crystal, symmetry, system, theory, remark, result
3C-SiC, F-43m, "Ag on Si's site, 3C polytype, charge 0, spin 3/2, about Td symmetry, nucleus: Si with 4 C at 1.89 Å, 5.34 Å from the atom with the most spin, mean of 12 alike", r²SCAN on HSE06 geometries, the isotropic part lacks core polarization, isotropic ²⁹Si hyperfine coupling a 0.51 MHz; axial ²⁹Si hyperfine coupling b (A∥ = a + 2b) -0.04 MHz
reconstructed bare monoclinic HfO₂(001) with O then replaced by 2 Cl at 5.7 per nm², -, "recoil ejection of HfCl2 from the surface, HfCl₂ launched outward along the surface normal with 3.963 eV, all its atoms at one velocity, 1 Hf-O and 2 Hf-Cl surface bonds, Hf 1.98 Å below the highest atom, 1.06 nm² cell at 0 K, single run, the outgoing fragment being the kicked atoms with any ligands still hanging on, minus any that broke away", r²SCAN molecular dynamics, "may be off, as the trajectory didn't conserve energy well", kinetic energy of the departing fragment along the normal (at 596.02 fs) 0.29 eV; kinetic energy of the departing fragment along the normal (at 749.02 fs) 0.06 eV; kinetic energy of the departing fragment along the normal (at 887.02 fs) 0.25 eV
first intermediate in the aqueous cleavage of the Si-N bond of Si(NH2)(OH)2-NH2 (a cluster model of silicon nitride) by F⁻ with NH4⁺, -, "3 further explicit waters, etchant at 1 mol/L, its parts already together, associative path; at this point: adduct", ωB97M-V/SMD//B3LYP-D4, -, Si-N Wiberg bond order (bond to the leaving group) 0.73; intrinsic atomic orbital charge on the central Si 1.82 e; intrinsic atomic orbital charge on the leaving N -1.01 e; Si-F Wiberg bond order (new bond) 0.42
clean Co(0001) surface, -, "band of the twist of CH2 bonded to C and S (mixed with the rock of CH3 bonded to C; the lower in wavenumber of 2 such; one mode per cell) at the reacting site after the step EtSH → SEt* + H* (EtSH dissociates at a bond to H), 0.8 nm² surface cell", PBEsol, not checked against measurements; the product may have lower forms, "infrared intensity (per cell, field normal to the surface) 0.2 km/mol"
Ag impurity in the Σ19 (116)[11̄0] symmetric tilt boundary of bcc molybdenum, -, 1.63 at/nm² of solute, PBEsol, the same calculation in r2SCAN missed its lab check, segregation energy from its most stable site in bulk Mo (negative if bound) (most stable site) -1.23 eV
InAs (indium monoarsenide), F4̄3m, "stretched along [100] with all other stress components relaxed to a constant 2 GPa hydrostatic tension, stress and strain in excess of their hydrostatic values", r²SCAN, -, "lowest phonon frequency (over a small supercell's wavevectors without the translations, negative if imaginary, at 30% tensile strain) 1.03 THz"
amorphous In-Ga-Zn oxide (In:Ga:Zn = 2:1:3), -, "O atom (bonded to 2 In and 2 Zn; to 2 In and 1 Zn without the defect; 2.73 Å from the defect) at interstitial H (charge -1; as a hydroxyl; nearest metals Zn at 2.6 Å, Zn at 2.6 Å, In at 2.6 Å, In at 2.8 Å and In at 2.8 Å)", LAK on r²SCAN geometries, "such values missed their lab check; a learned potential made the glass; it may ionize in a larger cell; metals trap two of the electrons, and in HSE06 such forms are almost never as stable as charge +1; includes a lasting rearrangement of the glass", quadrupole coupling C_Q of ¹⁷O -2.69 MHz
amorphous In-Ga-Zn-O (In:Ga:Zn = 1:4:1), -, "In atom (bonded to 5 O; 3.82 Å from the defect) at an O vacancy holding two H (charge 0; as two H on metals; the missing O was bonded to 1 In, 1 Ga and 2 Zn; nearest metals Zn at 1.9 Å, Zn at 2.0 Å, In at 2.2 Å, Ga at 2.3 Å and Ga at 3.6 Å)", LAK on r²SCAN geometries, "such values missed their lab check, which had only other elements; a learned potential made the glass; includes a lasting rearrangement of the glass", quadrupole coupling C_Q of ¹¹⁵In 116 MHz
clean α-Al₂O₃(0001), -, "surface Al atom (bonded to 3 O, and to Cl of the adsorbate; 0.4 Å above the adsorbate-free surface's top heavy atom; Al-O 1.69 to 1.84 Å, Al-adsorbate Cl 2.28 Å; one of 2 alike) beside the adsorbed product of the step SiCl3* → SiCl2* + Cl* (earlier: Si2Cl6 dissociates at its bond to SiCl3; SiCl3 = trichlorosilyl), adsorbate coverage of 0.73 per nm²", PBEsol ΔSCF on r²SCAN+rVV10 geometries, "its lab check passed, but had no case like this; the product may have lower forms", core-level Al 2p3/2 binding-energy shift (relative to the substrate's own line) 0.89 eV
bare MgO (100) substrate, -, "N atom (bonded to 2 C and Hf) of intact adsorbed Hf(NEtMe)4, adsorbate coverage of 0.71 per nm²", r²SCAN+rVV10, -, bond length N-C 1.45 Å; bond length N-Hf 2.10 Å; height above the adsorbate-free surface's top heavy atom 4.7 Å
zinc-blende indium monophosphide, -, "manganese substituting for indium, charge -1, spin 5/2, about Td symmetry, nucleus: In with 4 P at 2.55 to 2.56 Å, 7.22 Å from the atom with the most spin, mean of 12 alike", HSE06, the isotropic part lacks core polarization, isotropic ¹¹⁵In hyperfine coupling a 0.97 MHz; axial ¹¹⁵In hyperfine coupling b (A∥ = a + 2b) 0.05 MHz
GaN(101̄0) with NH₂ and H coadsorbed one per site on all first-layer Ga and N atoms respectively, -, "band of the symmetric N-H stretch of weakly hydrogen-bonded NH2 bonded to Ga (2 modes per cell) at the reacting site before the step N-H* + SiMe3(NMe2) → N-SiMe3* + HNMe2, 1.0 nm² surface cell", PBEsol, -, mean length of the stretching bonds 1.032 Å
"breaking of the silicon–oxygen bond of Si(OSiH₃)₂(OH)-OH, a cluster mimicking SiO₂, by the F⁻ anion with the NH₄⁺ cation in water", -, "extra explicit H2O: 3, etchant: 1 mol/L, preassociated, mechanism: associative", r²SCAN-D4/SMD//B3LYP-D4, this method missed its lab check, "Gibbs energy of the third transition state relative to the separated reactants (Si-O breaks and H transfer, 25 °C) 54.8 kJ/mol; Gibbs energy of the product complex relative to the separated reactants (25 °C) 16.5 kJ/mol"
hydroxylated (101) face of α-cristobalite (SiO₂) bearing 4.9 Q³ silanols per nm², -, "etch step (*CH2)(*O)2SiF + CH3F(g) → (*CH2)(*O)SiF2 + *OCH3 (CH3F breaking the Si-O back bond; CH2 in place of one of the site's O neighbours), cell area 1.63 nm²", rev-vdW-DF2//r²SCAN+rVV10, r2SCAN+rVV10 missed its lab check on barriers; a lower path may exist, activation barrier (from the adsorbed state) 3.20 eV; transition-state energy (relative to the separated reactants) 2.80 eV; reverse barrier 1.87 eV
elementary step *HfNCl₃ → *HfCl₃ + *N on the Hf/N-terminated (100) facet of HfN, -, -, rev-vdW-DF2, this method puts whole depositions too far uphill, reaction energy (each species adsorbed separately) 2.89 eV
Zr, P63/mmc, "F trapped at a vacancy, F next to 5 Zr", r²SCAN, -, shortest F-Zr distance 2.31 Å; distance of F from the nearest ideal Zr site (a vacated one) 2.23 Å
first intermediate in the aqueous cleavage of the Ge-Ge bond of GeH(OH)2-GeH3 (a cluster model of germanium) by water (helped by NH3), -, "3 further explicit waters, etchant at 1 mol/L, associative path; at this point: adduct", B3LYP-D4/C-PCM, -, Ge-Ge distance (bond to the leaving group) 2.441 Å
Mg in place of one Ni atom 3.3 Å below the Ni/Si-terminated NiSi(010) surface, -, axes b < a < c, r²SCAN+rVV10 on rescaled rev-vdW-DF2 geometries, the same calculation in rev-vdW-DF2 missed its lab check on pure metals, "substitution energy (Mg taken from solid Mg, Ni returned to ferromagnetic solid Ni) 2.58 eV; segregation energy (from the like site 5.0 Å deep, negative if this site is favored) -0.13 eV"
wurtzite aluminium nitride, P6₃mc, "zirconium substituting for aluminum next to a nitrogen-site vacancy, charge -1, spin 1/2, about Cs symmetry, nucleus: Al with 4 N at 1.87 to 1.90 Å, 5.3 Å from the atom with the most spin, mean of 2 alike", HSE06, "the sign means little, as η is near 1", quadrupole coupling eQVzz/h of ²⁷Al 2.13 MHz; field-gradient asymmetry η 0.96
reaction AlH* → Al* + H* on Al-terminated D023-ZrAl3(110), -, -, harmonic transition-state theory on optB88-vdW//rev-vdW-DF2, the same calculation in rev-vdW-DF2 missed its lab check on barriers, "log10 of the forward rate constant in s⁻¹ (200 °C) 9.3; log10 of the forward rate constant in s⁻¹ (300 °C) 10.0; log10 of the forward rate constant in s⁻¹ (400 °C) 10.4; log10 of the backward rate constant in s⁻¹ (300 °C, per site at unit coverages) 8.5"
single Ca atom on freestanding pristine monolayer 1T-ZrS₂, -, -, r²SCAN+rVV10, not checked against measurements; may not be converged; assumes that the spin changes freely, barrier to pass through the sheet from where it lands 4.82 eV
"freestanding Hf₀.₅Zr₀.₅O₂ membrane with (111) faces and 6 cation layers, derived from the polar oIII polymorph (Pca2_1)", -, "polar axis c, Hf and Zr in alternate planes, with 1 × (OH⁻ added on the positive face and H⁺ added on the negative face), doped with 2 N for O and 1 O vacancy per 45 Å² cell, dopants in the outermost cation layer at the polarization's positive face", r²SCAN on r²SCAN+rVV10 geometries, the same calculation in r2SCAN+rVV10 missed its lab check; includes a lasting rearrangement of the host, segregation energy from the film's middle (negative if favorable) -1.024 eV per N
amorphous ternary oxide containing gallium and zinc in a mole ratio of 1 to 1, -, "O atom (bonded to 1 Ga and 3 Zn; 3.77 Å from the defect) at interstitial H (charge -1; as a hydroxyl; nearest metals Ga at 2.4 Å, Zn at 2.5 Å, Zn at 2.5 Å, Ga at 2.8 Å and Ga at 3.0 Å)", LAK on r²SCAN geometries, such values missed their lab check; a learned potential made the glass; metals trap two of the electrons, quadrupole coupling C_Q of ¹⁷O -1.64 MHz
monoclinic zirconium(IV) oxide, -, "arsenic substituting for oxygen, at the O site with 3 Zr neighbors (average distance 2.09 Å), spin moment 1 μB in the +6 charge state and 0 μB in the +5 charge state, with the +6 charge state in a metastable structure", r²SCAN, "it has rearranged away from the named sites; one charge is never the lowest (negative U); an unsure charge correction; one charge would lose its carrier to a band; the host also self-traps holes; from an extrapolated curve; such barriers missed their lab check, and real ones can be far lower", Marcus capture barrier (hole capture at charge +5) 0.68 eV
amorphous In-Ga-Zn oxide (In:Ga:Zn = 3:1:1), -, "In atom (bonded to 6 O; 2.94 Å from the defect) at an O vacancy (charge 0; the missing O was bonded to 2 In and 1 Ga; nearest metals In at 1.4 Å, Ga at 1.8 Å, In at 2.9 Å, In at 3.3 Å and Zn at 3.5 Å)", HSE06 on r²SCAN geometries, "such values missed their lab check, which had only other elements; a learned potential made the glass; includes a lasting rearrangement of the glass", quadrupole coupling C_Q of ¹¹⁵In 198 MHz
(0001)-oriented wurtzite Ga₀.₆₇Sc₀.₃₃N between short-circuited carbon-terminated TiC(111) electrodes, -, "monodomain ordered-alloy slab of 8 cation planes, minority cations forming zigzag chains, NaCl-structure TiC strained to be commensurate with the slab", PBEsol on r²SCAN+rVV10 geometries, not checked against measurements; the electrode is strained by up to 6.3%; an electrode reconstructed; an interface reacted, out-of-plane electric field in the film (negative if it opposes the polarization) 0.7 MV/cm
amorphous ternary oxide containing indium and gallium in a mole ratio of 3 to 1, -, "O atom (bonded to 2 In and 1 Ga; 2.80 Å from the defect) at interstitial H (charge -1; as H on metal; nearest metals Ga at 1.7 Å, In at 2.3 Å, Ga at 2.9 Å, Ga at 3.2 Å and In at 3.3 Å)", r²SCAN, "not checked against measurements; a learned potential made the glass; usually not the lowest form at this charge; without the cell's charged background, about 0.2 eV higher per unit of positive charge; with the core hole its sign may differ", initial-state O 1s binding-energy shift (relative to its element's mean in the defect-free film) 0.03 eV; initial-state O 1s binding-energy shift (relative to the same atom without the defect) 0.04 eV
HfO2 on Si(001), -, "Si dangling bond (backed by two Si and one O) with added NH2 (charge 0; 0.4 Å into the amorphous HfO2 from the interface; nearest its centre are N at 0.3 Å, H at 1.0 Å and H at 1.1 Å) in a stack", PBEsol on HSE06 geometries, atoms' shifts narrowly missed their lab check; one small model of the interface, "initial-state Si 2p binding-energy shift caused by the defect (one atom 1.5 Å from the defect's centre) 0.13 eV; initial-state O 1s binding-energy shift caused by the defect (one atom 2.7 Å from the defect's centre) 0.03 eV; initial-state O 1s binding-energy shift caused by the defect (one atom 3.0 Å from the defect's centre) 0.07 eV; initial-state Si 2p binding-energy shift caused by the defect (one atom 3.0 Å from the defect's centre) -0.18 eV; initial-state Si 2p binding-energy shift caused by the defect (one atom 3.1 Å from the defect's centre) -0.08 eV; initial-state O 1s binding-energy shift caused by the defect (one atom 3.2 Å from the defect's centre, the lower in value of 2 sorts there) -0.09 eV"
product adduct in the gas-phase ligand-exchange reaction of Nb(CH₃O)₅ with AlCl₃ to give Nb(CH₃O)₄Cl and Al(CH₃O)Cl₂, -, S = 0, ωB97M-V//ωB97X-D3(BJ), not checked against measurements, enthalpy at 298 K relative to the separated reactants -251.9 kJ/mol
P_Si–H near the interface of HfO₂/SiO₂ on Si₀.₇₅Ge₀.₂₅(001) biaxially strained to Si, -, "7.3 Å beneath interface 1 in Si₀.₇₅Ge₀.₂₅, upper (001) Si₀.₇₅Ge₀.₂₅–SiO₂ interface", HSE06, one site in one model; the passivant doesn't stay bonded at the defect, net spin moment (charge state +2) 0.00 μB
O vacancy near the interface of SiO₂ on Si₀.₇₅Ge₀.₂₅(110) strained to Si, -, "z = 2.4 Å into a-SiO₂ (z = 0 at interface 1), bonding neighbors: 2 Si", HSE06, one site in one model, "net spin moment (charge state 0) 0.00 μB; shortest distance across the vacancy, Si-Si (charge state 0) 2.43 Å"
perovskite BaTiO3 with 2 K for Ba and 2 Ta for Ti in 8 formula units, -, "one quasi-random cell, stress-free, space group Cm", r²SCAN+rVV10, not checked against measurements, effective coordination number of Ba 11.8; largest displacement of Ba from its ideal site 0.12 Å; mean bond length of Ti 1.943 Å; shortest bond of Ti 1.819 Å; effective coordination number of Ti 5; largest displacement of Ti from its ideal site 0.23 Å